First-principles data

According to DFT (r2SCAN), Ga2Mg5Zn12 [C2/m] has an E_f of -0.02 eV/atom.
According to DFT (r2SCAN), La5Mg [P-62m] has a maximum ρλ over the transport axes of 19.3 ×10⁻¹⁶ Ω m².
At the r2SCAN+rVV10 level, FGeSe [C2/m] shows a b-axis electron effective mass of 0.40 m0, an electron effective mass along [001] of 0.92 m0 and a me* (⊥ bc) of 40 m0.
At the r2SCAN+rVV10 level, BaGaRh [P4/nmm] shows a bulk elastic modulus of 31 GPa.
According to DFT (r2SCAN), CaGaTeO5 [C2/c] has a maximum ρλ over the transport axes of 324 ×10⁻¹⁶ Ω m².
At the DFT (r2SCAN) level, MnFeZn6 [P4/mmm] shows an imaginary dielectric function ε2 (interband only) at 0.5 eV of 49, an imaginary dielectric function ε2 (interband only) at 0.75 eV of 23, an imaginary dielectric function ε2 (interband only) at 1 eV of 16, an imaginary dielectric function ε2 (interband only) at 1.25 eV of 11, an imaginary dielectric function ε2 (interband only) at 1.5 eV of 8.2 and an imaginary dielectric function ε2 (interband only) at 2 eV of 15.
According to DFT (r2SCAN), Al9Ir3La2 [Cmcm] has a number of 5d electrons per lanthanum atom in filled states of 2.6, an EF-referenced center of mass of the occupied La 5d partial DOS of -2.43 eV, a number of 4f electrons per lanthanum atom in filled states of 0.2, an EF-referenced center of mass of the occupied La 4f partial DOS of -1.80 eV, a number of 5d electrons per iridium atom in filled states of 8.1 and an EF-referenced center of mass of the occupied Ir 5d partial DOS of -2.97 eV.
According to r2SCAN+rVV10, Cs2Pb2BrCl5 [Amm2] has an effective hole mass parallel to a of 0.26 m0, a hole effective mass along the b axis of 0.26 m0 and a hole mass parallel to the c-axis of 0.35 m0.